DFT-r2SCAN run on Zn₃PtRh₂ in P3̄m1, trigonal finished: shear modulus = 82.6 GPa, Young's modulus = 218 GPa, Poisson ratio = 0.32, density = 12.2 g/cm³, hydrostatic bulk modulus = 199 GPa, universal anisotropy index = 0.66
DFT-r2SCAN run on RhYAs in P6̄2m, hexagonal finished: shear modulus = 53.9 GPa, Young's modulus = 143 GPa, Poisson ratio = 0.32, density = 8.05 g/cm³, hydrostatic bulk modulus = 132 GPa, universal anisotropy index = 0.40
DFT-r2SCAN run on GaZn₃Zr₂ in Fmmm, orthorhombic finished: shear modulus = 82.8 GPa, Young's modulus = 201 GPa, Poisson ratio = 0.22, density = 7.28 g/cm³, hydrostatic bulk modulus = 118 GPa, universal anisotropy index = 0.19
DFT-r2SCAN run on FeIr2 in P-3m1 finished: shear modulus = 140 GPa, Young's modulus = 361 GPa, Poisson ratio = 0.29, density = 17.9 g/cm³, hydrostatic bulk modulus = 284 GPa, universal anisotropy index = 0.64
DFT-r2SCAN run on Ga₄CuIr₃Y₂ in P4̄m2, tetragonal finished: shear modulus = 26.8 GPa, Young's modulus = 75.5 GPa, Poisson ratio = 0.41, density = 10.3 g/cm³, hydrostatic bulk modulus = 138 GPa, universal anisotropy index = 2.4
r²SCAN+rVV10 run on InPSeS₃ in P1, triclinic finished: shear modulus = 13.8 GPa, Young's modulus = 35.1 GPa, Poisson ratio = 0.27, density = 3.55 g/cm³, hydrostatic bulk modulus = 25.0 GPa, universal anisotropy index = 2.2
DFT-r2SCAN run on ordered Cd₀.₂Zn₀.₈Se in I4̄m2, tetragonal finished: shear modulus = 25.8 GPa, Young's modulus = 68.0 GPa, Poisson ratio = 0.32, density = 5.35 g/cm³, hydrostatic bulk modulus = 62.1 GPa, universal anisotropy index = 0.76
DFT-r2SCAN run on Ga₁₁ZnTi₄ in P4mm, tetragonal finished: shear modulus = 75.1 GPa, Young's modulus = 184 GPa, Poisson ratio = 0.23, density = 6.94 g/cm³, hydrostatic bulk modulus = 112 GPa, universal anisotropy index = 0.08
r²SCAN+rVV10 run on MgBa₂P₂ in Cmc2₁, orthorhombic finished: shear modulus = 25.2 GPa, Young's modulus = 63.1 GPa, Poisson ratio = 0.25, density = 3.97 g/cm³, hydrostatic bulk modulus = 41.8 GPa, universal anisotropy index = 0.36
DFT-r2SCAN run on TaNb3C4 in Cmmm finished: shear modulus = 219 GPa, Young's modulus = 536 GPa, Poisson ratio = 0.22, density = 9.39 g/cm³, hydrostatic bulk modulus = 319 GPa, universal anisotropy index = 0.21
r²SCAN+rVV10 run on C15H12ClN3O in P-1 finished: shear modulus = 5.6 GPa, Young's modulus = 14.8 GPa, Poisson ratio = 0.32, density = 1.55 g/cm³, hydrostatic bulk modulus = 12.5 GPa, universal anisotropy index = 8.0
DFT-r2SCAN run on GaAgLa₃ in Cmcm, orthorhombic finished: shear modulus = 18.4 GPa, Young's modulus = 47.5 GPa, Poisson ratio = 0.29, density = 6.64 g/cm³, hydrostatic bulk modulus = 37.0 GPa, universal anisotropy index = 0.98
DFT-r2SCAN run on Rh3Pd2B2 in C2/m finished: shear modulus = 68.8 GPa, Young's modulus = 187 GPa, Poisson ratio = 0.36, density = 10.7 g/cm³, hydrostatic bulk modulus = 214 GPa, universal anisotropy index = 0.20
DFT-r2SCAN run on Cr5Ga in Cmmm finished: shear modulus = 114 GPa, Young's modulus = 255 GPa, Poisson ratio = 0.12, density = 6.84 g/cm³, hydrostatic bulk modulus = 111 GPa, universal anisotropy index = 0.11
r²SCAN+rVV10 run on GeSiS₃ in P2₁/c, monoclinic finished: shear modulus = 13.7 GPa, Young's modulus = 33.7 GPa, Poisson ratio = 0.23, density = 2.82 g/cm³, hydrostatic bulk modulus = 17.9 GPa, universal anisotropy index = 3.3
DFT-r2SCAN run on Ca2Mn2P2N in C2/m finished: shear modulus = 45.5 GPa, Young's modulus = 112 GPa, Poisson ratio = 0.23, density = 3.70 g/cm³, hydrostatic bulk modulus = 70.1 GPa, universal anisotropy index = 0.31